DFT results

| Formula | Symmetry | System | experiment | Method | Remark | Surface energy σ [J m⁻²] |
|---|---|---|---|---|---|---|
| (11-20)-oriented Pb4C3Ge surface | No. 156 | 7.9 Å film | - | PET-MAD-S 1.6 (machine-learned potential) | - | 0.74 |
| TaWN2 | P-6m2 | (11-20) surface, 4.4 Å film | - | PBE | - | 2.44 |
| TiZr | Pmmn | (100) surface, 10.7 Å film | - | PET-MAD-S 1.6 (machine-learned potential) | - | 1.85 |
| orthorhombic tridymite (SiO2) | C2221 | (110) surface, 13.0 Å film | SiO2 (amorphous): mean surface energy 0.26 J/m² (296 K, total surface energy, anhydrous, heat of solution) | PET-OMat-S (machine-learned potential) | - | 1.76 |
| (110)-oriented ordered Zr0.5Ti0.5S surface | No. 99 | 7.4 Å film | - | RPBE | doubtful: it includes the strain energy of another functional's geometry | 0.28 |
| SnGeN2 | Ima2 | (010) surface, 11.5 Å film | - | PET-OMAD-S (machine-learned potential) | - | 1.15 |
| (11-20)-oriented L11 CuNi surface | - | 8.7 Å film | - | LDA | - | 2.64 |
| VMoN2 (vanadium molybdenum nitride) | No. 187 | (11-20) surface plane, 5.7 Å film | - | LDA | doubtful: it includes the strain energy of another functional's geometry | 2.77 |
| Li-Pt compound Li2Pt | No. 191 | (11-20) surface plane, 10.4 Å film | - | PBEsol | - | 1.00 |
| (110)-oriented ordered Hf0.5Zr0.5C surface | No. 123 | 9.3 Å film | - | r²SCAN | doubtful: it includes the strain energy of another functional's geometry | 1.79 |
| (111)-oriented antifluorite diberyllium boride surface | - | 10.6 Å film | - | PBE | - | 1.82 |
| (111)-oriented Cu3Au-type TiZn3 surface | - | 8.9 Å film | - | SevenNet-l3i5 (machine-learned potential) | - | 1.17 |
| CoPdGe2 (cobalt palladium germanide) | No. 31 | (100) surface plane, 10.2 Å film | - | PBEsol | - | 1.63 |
| Mg2AsI | R3m | (11-20) surface, 8.8 Å film | - | PBE+D3(BJ) | doubtful: it includes the strain energy of another functional's geometry | 0.44 |
| MnNiP (manganese nickel phosphide) | No. 62 | (010) surface plane, 6.9 Å film | - | PET-OMat-S (machine-learned potential) | - | 1.70 |
| Li-In compound LiIn | No. 221 | (110) surface plane, 9.4 Å film | - | r²SCAN+D4 | doubtful: it includes the strain energy of another functional's geometry | 0.50 |
| Ni-In compound Ni3In | No. 221 | (111) surface plane, 4.3 Å film | - | PBE | - | 1.25 |
| Cu4Al3 | R-3m | (11-20) surface, 6.7 Å film | - | RPBE | doubtful: it includes the strain energy of another functional's geometry | 1.21 |
| BeO | P42/mnm | (001) surface, 8.1 Å film | - | PBEsol | - | 1.91 |
| NbP (niobium phosphide) | No. 109 | (110) surface plane, 4.7 Å film | - | PET-OMAD-S (machine-learned potential) | - | 2.27 |
| ZrSi2 | Cmcm | (001) surface, 5.5 Å film | - | AM05 | doubtful: it includes the strain energy of another functional's geometry | 1.89 |
| (001)-oriented B20 AlPt surface | - | 7.3 Å film | - | r²SCAN | doubtful: it includes the strain energy of another functional's geometry | 1.53 |
| (010)-oriented orthorhombic indium monosulfide surface | No. 58 | 10.7 Å film | - | PBEsol | - | 0.79 |
| (010)-oriented TaNbAsP surface | No. 7 | 9.6 Å film | - | SevenNet-l3i5 (machine-learned potential) | - | 1.52 |
| (11-20)-oriented ordered Cd0.5Zn0.5S surface | No. 160 | 8.0 Å film | - | WC | - | 0.48 |
| (100)-oriented ordered Ga0.8Al0.2As surface | No. 44 | 8.1 Å film | - | PBEsol | - | 0.72 |
| Ni-Cu compound Ni2Cu | No. 139 | (100) surface plane, 3.7 Å film | - | PET-OMat-S (machine-learned potential) | - | 2.20 |
| β-SrSi2 | I41/amd | (110) surface, 14.0 Å film | - | r²SCAN | - | 0.72 |
| BiAs (bismuth arsenide) | No. 12 | (100) surface plane, 3.6 Å film | - | PBEsol | - | 0.28 |
| Ruddlesden-Popper Ba2PbO4 | I4/mmm | (001) surface, 13.3 Å film | - | PBEsol | - | 0.60 |
| (001)-oriented rutile vanadium dioxide surface | - | 4.2 Å film | - | LDA | - | 2.04 |
| TiPdSi2 | Pmc21 | (010) surface, 4.8 Å film | - | r²SCAN | - | 1.26 |